PET-MAD-S 1.6 (machine-learned potential) run on GaAl2N2Sb (#8) (remark: without LO-TO splitting) finished: top zone-centre optical mode = 695 cm-1
LDA run on BaS3 (#41), uniaxial strain ε = -2.4% along [010] finished: total energy per atom referenced to zero strain = 1.773 meV per atom, uniaxial tensile stress (negative in compression) = -0.836 GPa
PBEsol run on Li3TaSSe3 (#160) finished: single-crystal elastic constant C44 = 10.11 GPa, ν_H = 0.267, polycrystalline longitudinal sound velocity = 2.314 km/s, transverse sound velocity v_t of the polycrystalline aggregate = 1.304 km/s, elastic-constant Debye temperature T_D = 140.3 K
LDA run on Hf3TiIn (#44), uniaxial strain ε = +3% along [100] finished: density of states N(E) averaged over approximately E_F ± 0.2 eV = 1.096 states/eV per atom, total energy per atom referenced to zero strain = 2.173 meV per atom, uniaxial tensile stress (negative in compression) = 1.363 GPa
HSE06 run on Ga3BNP3 (#38) finished: calculated bandgap = 0.5 eV
PET-MAD-S 1.6 (machine-learned potential) run on GaAl2B2Sb5 (#160) finished: wavenumber of the lowest-lying optical phonon at the Brillouin zone centre (negative if imaginary) = 39.88 cm-1, average lattice thermal conductivity at 300 K = 20.79 W m⁻¹ K⁻¹, lattice thermal conductivity perpendicular to the c axis at 300 K = 24.07 W m⁻¹ K⁻¹, κ_l,avg (300 K, no isotope scattering) = 21.56 W m⁻¹ K⁻¹
LDA run on Ce2TiAlO6 (#148) finished: maximum local spin moment = 1.039 Bohr magnetons
PBEsol+DMFT run on VGe2 (I4/mmm) finished: largest screened d-shell local moment in the paramagnetic phase = 0.227 Bohr magnetons, max. d-shell μ_inst = 1.901 Bohr magnetons, mass enhancement m*/m = 1.252